1. H2/SiO2 (single molecule on a pristine free-standing hexagonal bilayer), in its potential minimum located within the opening: r²SCAN+rVV10 aperture widening (mean in-plane retreat of the nearest O atoms from the guest) 0.01 Å, aperture widening (mean in-plane retreat of the nearest Si atoms from the guest) 0.00 Å